Within detailed balance with unit sticking on r2SCAN+rVV10//rev-vdW-DF2, Ni(CH2CHCH2)Cp adsorbed on Ni/Si-terminated NiSi(111) (remark: the same calculation in rev-vdW-DF2 missed its lab check on binding energies) is found to have a log10 of the desorption rate constant in s⁻¹ (200 °C) of -3.7, a log10 of the desorption rate constant in s⁻¹ (300 °C) of 0.1 and a log10 of the desorption rate constant in s⁻¹ (400 °C) of 2.8.
cyclo[CH2CH2CH2CH2CH2]* on Si-terminated PtSi(011) (lattice axes b < a < c) was studied in detailed balance with unit sticking on rev-vdW-DF2 (remark: this method missed its lab check on binding energies), where its log10 of the desorption rate constant in s⁻¹ (200 °C) equals 11.7, its log10 of the desorption rate constant in s⁻¹ (300 °C) equals 12.3 and its log10 of the desorption rate constant in s⁻¹ (400 °C) equals 12.7.
Within detailed balance with unit sticking on r2SCAN+rVV10//rev-vdW-DF2, SiF(CH3)3 on Mo(110) (remark: the same calculation in rev-vdW-DF2 missed its lab check on binding energies) is found to have a log10 of the desorption rate constant in s⁻¹ (200 °C) of 9.0, a log10 of the desorption rate constant in s⁻¹ (300 °C) of 10.1 and a log10 of the desorption rate constant in s⁻¹ (400 °C) of 10.8.
SiF3CH3 adsorbed on Si-terminated Mo3Si(110) was studied in detailed balance with unit sticking on optB88-vdW//rev-vdW-DF2 (remark: the same calculation in rev-vdW-DF2 missed its lab check on binding energies), where its log10 of the desorption rate constant in s⁻¹ (200 °C) equals 11.7, its log10 of the desorption rate constant in s⁻¹ (300 °C) equals 12.3 and its log10 of the desorption rate constant in s⁻¹ (400 °C) equals 12.6.
SiH3OC(CH3)(CHC(CH3)(O)) adsorbed on Rh(211) was studied in detailed balance with unit sticking on rev-vdW-DF2 (remark: this method missed its lab check on binding energies; a lower, chelated state may have been missed), where its log10 of the desorption rate constant in s⁻¹ (200 °C) equals -6.4, its log10 of the desorption rate constant in s⁻¹ (300 °C) equals -2.1 and its log10 of the desorption rate constant in s⁻¹ (400 °C) equals 1.0.
Within detailed balance with unit sticking on r2SCAN+rVV10//rev-vdW-DF2, cyclic CH2CH2CH2CH2CH2 adsorbed on Si-terminated NbSi2(10-12) (remark: the same calculation in rev-vdW-DF2 missed its lab check on binding energies) is found to have a log10 of the desorption rate constant in s⁻¹ (200 °C) of 11.5, a log10 of the desorption rate constant in s⁻¹ (300 °C) of 12.1 and a log10 of the desorption rate constant in s⁻¹ (400 °C) of 12.6.
Within detailed balance with unit sticking on rev-vdW-DF2, the MoCl3 adsorbate on the mixed molybdenum/nitrogen termination of beta-Mo2N(001) (remark: this method missed its lab check on binding energies; some starts fell apart, so it may be short-lived) is found to have a log10 of the desorption rate constant in s⁻¹ (200 °C) of -37.0, a log10 of the desorption rate constant in s⁻¹ (300 °C) of -27.3 and a log10 of the desorption rate constant in s⁻¹ (400 °C) of -20.6.
Within detailed balance with unit sticking on optB88-vdW//rev-vdW-DF2, CH3NH2 adsorbed on Sc/Si-terminated ScSi(010) (axes c < a < b) (remark: the same calculation in rev-vdW-DF2 missed its lab check on binding energies; the program warned about an electronic state) is found to have a log10 of the desorption rate constant in s⁻¹ (200 °C) of 3.9, a log10 of the desorption rate constant in s⁻¹ (300 °C) of 6.0 and a log10 of the desorption rate constant in s⁻¹ (400 °C) of 7.4.
the CH3CH2CH2CH3 adsorbate on the Si termination of TiSi(210) (axis convention b < c < a) was studied in detailed balance with unit sticking on r2SCAN+rVV10//rev-vdW-DF2 (remark: the same calculation in rev-vdW-DF2 missed its lab check on binding energies), where its log10 of the desorption rate constant in s⁻¹ (200 °C) equals 10.8, its log10 of the desorption rate constant in s⁻¹ (300 °C) equals 11.6 and its log10 of the desorption rate constant in s⁻¹ (400 °C) equals 12.2.
atomic Br adsorbed on Si-terminated TaSi2(10-12) was studied in detailed balance with unit sticking on r2SCAN+rVV10//rev-vdW-DF2 (remark: the same calculation in rev-vdW-DF2 missed its lab check on binding energies), where its log10 of the desorption rate constant in s⁻¹ (200 °C) equals -20.3, its log10 of the desorption rate constant in s⁻¹ (300 °C) equals -14.3 and its log10 of the desorption rate constant in s⁻¹ (400 °C) equals -10.1.
O3 on Cu(111) was studied in detailed balance with unit sticking on rev-vdW-DF2 (remark: this method missed its lab check on binding energies; some starts fell apart, so it may be short-lived), where its log10 of the desorption rate constant in s⁻¹ (200 °C) equals -8.5, its log10 of the desorption rate constant in s⁻¹ (300 °C) equals -4.1 and its log10 of the desorption rate constant in s⁻¹ (400 °C) equals -1.1.
Within detailed balance with unit sticking on optB88-vdW//rev-vdW-DF2, CH3NCCH2 adsorbed on the (100) facet of RuAl with Al as the terminating layer (remark: the same calculation in rev-vdW-DF2 missed its lab check on binding energies) is found to have a log10 of the desorption rate constant in s⁻¹ (200 °C) of -7.9, a log10 of the desorption rate constant in s⁻¹ (300 °C) of -3.3 and a log10 of the desorption rate constant in s⁻¹ (400 °C) of 0.0.
Within detailed balance with unit sticking on rev-vdW-DF2, the SiH3OC(CH3)(CHC(CH3)(O)) surface species on Ir(211) (remark: this method missed its lab check on binding energies; a lower, chelated state may have been missed; some starts fell apart, so it may be short-lived) is found to have a log10 of the desorption rate constant in s⁻¹ (200 °C) of -10.5, a log10 of the desorption rate constant in s⁻¹ (300 °C) of -5.3 and a log10 of the desorption rate constant in s⁻¹ (400 °C) of -1.8.
Within detailed balance with unit sticking on rev-vdW-DF2, Al(CH3CH(CH2)CH3)Cl2 adsorbed on Al/Co-terminated CoAl(110) (remark: this method missed its lab check on binding energies; some starts fell apart, so it may be short-lived) is found to have a log10 of the desorption rate constant in s⁻¹ (200 °C) of -3.3, a log10 of the desorption rate constant in s⁻¹ (300 °C) of 0.4 and a log10 of the desorption rate constant in s⁻¹ (400 °C) of 3.0.
Within detailed balance with unit sticking on rev-vdW-DF2, CO adsorbed on Si-terminated CoSi2(111) (remark: this method missed its lab check on binding energies) is found to have a log10 of the desorption rate constant in s⁻¹ (200 °C) of 0.5, a log10 of the desorption rate constant in s⁻¹ (300 °C) of 3.1 and a log10 of the desorption rate constant in s⁻¹ (400 °C) of 5.0.
Within detailed balance with unit sticking on RPBE//rev-vdW-DF2, H2O adsorbed on Si/Ti-terminated C54-TiSi2(131) (axes a < b < c) (remark: the same calculation in rev-vdW-DF2 missed its lab check on binding energies) is found to have a log10 of the desorption rate constant in s⁻¹ (200 °C) of 8.0, a log10 of the desorption rate constant in s⁻¹ (300 °C) of 9.2 and a log10 of the desorption rate constant in s⁻¹ (400 °C) of 10.0.